## MgSnAsSb (R3m)
HISS+SOC results
calculated E_g^dir: 0.699 eV

## InGaAsP (P-4m2), +1.5% uniaxial strain along [001], other dimensions held
HISS results
calculated E_g^dir: 1.544 eV
total energy per atom referenced to zero strain: 2.034 meV atom⁻¹
uniaxial tensile stress (negative in compression): 1.811 GPa

## Au2 Ga1 In1 Se2 Te2 (C2, No. 5)
TM results
calculated E_g^dir: 0.242 eV

## hexagonal GeSb4Te7, uniaxial strain ∥ [1-100]: +2.4%, transverse dimensions constant
rVV10 results
remark: doubtful: the gap is so narrow that the bands may be crossed or inverted
calculated E_g^dir: 0.101 eV